Compound  Space group  Theory  Result
tetragonal TiCr5Tl2  #115  DFT-PBEsol  calculated energy band gap 0.00 eV
cubic CsKWBr6  #216  PET-OMat-S (machine-learned potential)  polycrystalline longitudinal sound velocity 1.824 km/s; transverse sound velocity vt of the polycrystalline aggregate 0.919 km/s; Debye temperature derived from elastic moduli 93.06 K